Calculated properties

r²SCAN gives Rb3Na2Lu5O10 (space group C2/m) a net magnetic moment μ of 0.0 μB per atom.

PBE predicts that Ta4Co (space group P213) has a net magnetic moment μ of 0.0 μB per atom.

r2SCAN+rVV10 gives NbCI (space group Pmmn) a net magnetic moment μ of 0.0 μB per atom.

PBE gives LaIrB (space group P4/nmm) a net magnetic moment μ of 0.0 μB per atom.

r²SCAN predicts that Os2VAl (space group Pm-3m) has a net magnetic moment μ of 0.0 μB per atom.

r²SCAN predicts that Ba3BeZn2Si3 (space group P-62m) has a net magnetic moment μ of 0.0 μB per atom.

r2SCAN+rVV10 predicts that CuC3Te (space group P-3m1) has a net magnetic moment μ of 0.0 μB per atom.

r2SCAN+rVV10 gives CoPdCl4 (space group P2/m) a net magnetic moment μ of 0.0 μB per atom.